Calculated properties

CsRbH2Br4 (I422, tetragonal)
functional: PBEsol+D3
calculated direct band gap: 4.455 eV

Ag2InSn3 (Fmm2)
functional: DFT (r2SCAN)
average DOS within approximately ±0.4 eV of the Fermi level: 0.385 states/eV per atom